DFT results

Crystal  Space group  System  Functional  Result  expt.
tantalum orthoborate  No. 141  temperature: 300, grain: 20  Boltzmann equation in PET-MAD, on a structure that the potential relaxed and DFT didn't  direction-averaged lattice thermal conductivity at 300 K from the phonon BTE with a machine-learning interatomic potential 40.45 W/(m K); highest principal lattice thermal conductivity at 300 K from the Peierls–Boltzmann equation with a machine-learned force field 46.29 W/(m K); lowest principal lattice thermal conductivity (LTC) at 300 K from a phonon BTE calculation with a machine learning potential (MLP) 37.52 W/(m K); highest-to-lowest directional ratio of lattice thermal conductivity κl at 300 K obtained by solving the BTE with a machine learning potential (MLP) 1.23; mean phonon thermal conductivity κph at 300 K for isotopically pure material (Boltzmann transport, machine-learned force field) 40.60 W/(m K); MLIP-predicted mean relative line width of the phonon modes at 300 K from the Peierls-Boltzmann equation 0.7 %  -
half-Heusler RuTaSb  -  temperature: 300  Boltzmann equation in PET-OMat, on a structure that the potential relaxed and DFT didn't  direction-averaged lattice thermal conductivity at 300 K from the phonon BTE with a machine-learning interatomic potential 14.89 W/(m K); highest principal lattice thermal conductivity at 300 K from the Peierls–Boltzmann equation with a machine-learned force field 14.89 W/(m K); lowest principal lattice thermal conductivity (LTC) at 300 K from a phonon BTE calculation with a machine learning potential (MLP) 14.89 W/(m K); highest-to-lowest directional ratio of lattice thermal conductivity κl at 300 K obtained by solving the BTE with a machine learning potential (MLP) 1.00; mean phonon thermal conductivity κph at 300 K for isotopically pure material (Boltzmann transport, machine-learned force field) 15.05 W/(m K); MLIP-predicted mean relative line width of the phonon modes at 300 K from the Peierls-Boltzmann equation 0.6 %  -
quartz (silicon(IV) oxide)  No. 154  temperature: 300  Boltzmann equation in PET-MAD, on a structure that the potential relaxed and DFT didn't  direction-averaged lattice thermal conductivity at 300 K from the phonon BTE with a machine-learning interatomic potential 6.65 W/(m K); highest principal lattice thermal conductivity at 300 K from the Peierls–Boltzmann equation with a machine-learned force field 9.85 W/(m K); lowest principal lattice thermal conductivity (LTC) at 300 K from a phonon BTE calculation with a machine learning potential (MLP) 5.06 W/(m K); highest-to-lowest directional ratio of lattice thermal conductivity κl at 300 K obtained by solving the BTE with a machine learning potential (MLP) 1.95; mean phonon thermal conductivity κph at 300 K for isotopically pure material (Boltzmann transport, machine-learned force field) 6.67 W/(m K); MLIP-predicted mean relative line width of the phonon modes at 300 K from the Peierls-Boltzmann equation 1.9 %  thermal conductivity 7.7 W/(m K) (α-quartz, 295 K)
Hf2N2Te  P-3m1  temperature: 300  Boltzmann equation in PET-MAD, on a structure that the potential relaxed and DFT didn't  direction-averaged lattice thermal conductivity at 300 K from the phonon BTE with a machine-learning interatomic potential 7.49 W/(m K); highest principal lattice thermal conductivity at 300 K from the Peierls–Boltzmann equation with a machine-learned force field 9.22 W/(m K); lowest principal lattice thermal conductivity (LTC) at 300 K from a phonon BTE calculation with a machine learning potential (MLP) 4.01 W/(m K); highest-to-lowest directional ratio of lattice thermal conductivity κl at 300 K obtained by solving the BTE with a machine learning potential (MLP) 2.30; mean phonon thermal conductivity κph at 300 K for isotopically pure material (Boltzmann transport, machine-learned force field) 7.66 W/(m K); MLIP-predicted mean relative line width of the phonon modes at 300 K from the Peierls-Boltzmann equation 1.1 %  -
Ti2MgO3  No. 166  temperature: 300  Boltzmann equation in PET-MAD (on a structure that the potential relaxed and DFT didn't)  direction-averaged lattice thermal conductivity at 300 K from the phonon BTE with a machine-learning interatomic potential 27.30 W/(m K); highest principal lattice thermal conductivity at 300 K from the Peierls–Boltzmann equation with a machine-learned force field 32.60 W/(m K); lowest principal lattice thermal conductivity (LTC) at 300 K from a phonon BTE calculation with a machine learning potential (MLP) 16.8 W/(m K); highest-to-lowest directional ratio of lattice thermal conductivity κl at 300 K obtained by solving the BTE with a machine learning potential (MLP) 1.93; mean phonon thermal conductivity κph at 300 K for isotopically pure material (Boltzmann transport, machine-learned force field) 30.10 W/(m K); MLIP-predicted mean relative line width of the phonon modes at 300 K from the Peierls-Boltzmann equation 0.5 %  -
Cd5Rb4O7  No. 15  temperature: 300  Boltzmann equation in PET-MAD, on a structure that the potential relaxed and DFT didn't  direction-averaged lattice thermal conductivity at 300 K from the phonon BTE with a machine-learning interatomic potential 0.88 W/(m K); mean phonon thermal conductivity κph at 300 K for isotopically pure material (Boltzmann transport, machine-learned force field) 0.88 W/(m K); MLIP-predicted mean relative line width of the phonon modes at 300 K from the Peierls-Boltzmann equation 5.1 %; relative coherence contribution to the lattice thermal conductivity at 300 K (BTE, machine-learned potential) 40 %; relative weight of the four-phonon channel in the scattering of phonons that carry heat, from MLIP-based Boltzmann transport at 300 K 11 %; phonon mean free path at which the normalized cumulative κL reaches 0.5 (BTE with an MLFF, T = 300 K) 3.7 nm  -
RhPS  P213  temperature: 300  Boltzmann equation in PET-MAD, on a structure that the potential relaxed and DFT didn't  direction-averaged lattice thermal conductivity at 300 K from the phonon BTE with a machine-learning interatomic potential 38.88 W/(m K); highest principal lattice thermal conductivity at 300 K from the Peierls–Boltzmann equation with a machine-learned force field 38.88 W/(m K); lowest principal lattice thermal conductivity (LTC) at 300 K from a phonon BTE calculation with a machine learning potential (MLP) 38.88 W/(m K); highest-to-lowest directional ratio of lattice thermal conductivity κl at 300 K obtained by solving the BTE with a machine learning potential (MLP) 1.00; mean phonon thermal conductivity κph at 300 K for isotopically pure material (Boltzmann transport, machine-learned force field) 39.25 W/(m K); MLIP-predicted mean relative line width of the phonon modes at 300 K from the Peierls-Boltzmann equation 0.3 %  -
Ga3InSc2O9  No. 185  temperature: 300  Boltzmann equation in PET-MAD, on a structure that the potential relaxed and DFT didn't  direction-averaged lattice thermal conductivity at 300 K from the phonon BTE with a machine-learning interatomic potential 8.33 W/(m K); highest principal lattice thermal conductivity at 300 K from the Peierls–Boltzmann equation with a machine-learned force field 10.45 W/(m K); lowest principal lattice thermal conductivity (LTC) at 300 K from a phonon BTE calculation with a machine learning potential (MLP) 7.26 W/(m K); highest-to-lowest directional ratio of lattice thermal conductivity κl at 300 K obtained by solving the BTE with a machine learning potential (MLP) 1.44; mean phonon thermal conductivity κph at 300 K for isotopically pure material (Boltzmann transport, machine-learned force field) 8.52 W/(m K); MLIP-predicted mean relative line width of the phonon modes at 300 K from the Peierls-Boltzmann equation 2.2 %  -
Sr2BiVO6  Cmc21  temperature: 300  Boltzmann equation in PET-MAD, on a structure that the potential relaxed and DFT didn't  direction-averaged lattice thermal conductivity at 300 K from the phonon BTE with a machine-learning interatomic potential 1.74 W/(m K); highest principal lattice thermal conductivity at 300 K from the Peierls–Boltzmann equation with a machine-learned force field 2.75 W/(m K); lowest principal lattice thermal conductivity (LTC) at 300 K from a phonon BTE calculation with a machine learning potential (MLP) 0.94 W/(m K); highest-to-lowest directional ratio of lattice thermal conductivity κl at 300 K obtained by solving the BTE with a machine learning potential (MLP) 2.94; mean phonon thermal conductivity κph at 300 K for isotopically pure material (Boltzmann transport, machine-learned force field) 1.74 W/(m K); MLIP-predicted mean relative line width of the phonon modes at 300 K from the Peierls-Boltzmann equation 3.3 %  -
layered LiRhO2  R-3m  temperature: 300  Boltzmann equation in PET-MAD, on a structure that the potential relaxed and DFT didn't  direction-averaged lattice thermal conductivity at 300 K from the phonon BTE with a machine-learning interatomic potential 6.09 W/(m K); highest principal lattice thermal conductivity at 300 K from the Peierls–Boltzmann equation with a machine-learned force field 7.68 W/(m K); lowest principal lattice thermal conductivity (LTC) at 300 K from a phonon BTE calculation with a machine learning potential (MLP) 2.90 W/(m K); highest-to-lowest directional ratio of lattice thermal conductivity κl at 300 K obtained by solving the BTE with a machine learning potential (MLP) 2.65; mean phonon thermal conductivity κph at 300 K for isotopically pure material (Boltzmann transport, machine-learned force field) 6.11 W/(m K); MLIP-predicted mean relative line width of the phonon modes at 300 K from the Peierls-Boltzmann equation 6.8 %  -
Ho4Si3S12  No. 161  temperature: 300  Boltzmann equation in PET-OMat, on a structure that the potential relaxed and DFT didn't  direction-averaged lattice thermal conductivity at 300 K from the phonon BTE with a machine-learning interatomic potential 0.49 W/(m K); highest principal lattice thermal conductivity at 300 K from the Peierls–Boltzmann equation with a machine-learned force field 0.71 W/(m K); lowest principal lattice thermal conductivity (LTC) at 300 K from a phonon BTE calculation with a machine learning potential (MLP) 0.38 W/(m K); highest-to-lowest directional ratio of lattice thermal conductivity κl at 300 K obtained by solving the BTE with a machine learning potential (MLP) 1.87; mean phonon thermal conductivity κph at 300 K for isotopically pure material (Boltzmann transport, machine-learned force field) 0.49 W/(m K); MLIP-predicted mean relative line width of the phonon modes at 300 K from the Peierls-Boltzmann equation 3.5 %  -
Ca4HgO5  R-3m  temperature: 300  Boltzmann equation in PET-MAD, on a structure that the potential relaxed and DFT didn't  direction-averaged lattice thermal conductivity at 300 K from the phonon BTE with a machine-learning interatomic potential 8.02 W/(m K); highest principal lattice thermal conductivity at 300 K from the Peierls–Boltzmann equation with a machine-learned force field 9.90 W/(m K); lowest principal lattice thermal conductivity (LTC) at 300 K from a phonon BTE calculation with a machine learning potential (MLP) 4.27 W/(m K); highest-to-lowest directional ratio of lattice thermal conductivity κl at 300 K obtained by solving the BTE with a machine learning potential (MLP) 2.32; mean phonon thermal conductivity κph at 300 K for isotopically pure material (Boltzmann transport, machine-learned force field) 8.16 W/(m K); MLIP-predicted mean relative line width of the phonon modes at 300 K from the Peierls-Boltzmann equation 2.0 %  -